First-principles data

Within r2SCAN, the (312) AlTi₆Sb surface (space group Pm3̄) is found to have an E_surf of 1.82 J m⁻².

Within r2SCAN, the (321) PbAl₁₂ surface (space group I4/mmm) (remark: perhaps lowered by a distortion) is found to have an E_surf of 0.84 J m⁻².

Within r2SCAN, the (101̄1) Al₃PdMg₂ surface (space group R3̄m) is found to have an E_surf of 0.89 J m⁻².

the (101) GaIrEr surface (space group Pnma) was studied in r2SCAN (remark: perhaps lowered by a distortion), where its E_surf equals 1.46 J m⁻².